DFT results

| compound | space group | method | result |
|---|---|---|---|
| HfSi₂N₄ | C2/c, no. 15 | r2SCAN | magnetic moment 0.00 μB per atom |
| Y4CoSi2 | P-6 | r2SCAN | magnetic moment 0.16 μB per atom |
| Lu2NiO5 | C2/m | r2SCAN+U | computed least direct gap 1.22 eV |
| AgTiVO₅ | P2₁/c, no. 14 | r2SCAN+rVV10 | magnetic moment 0.00 μB per atom |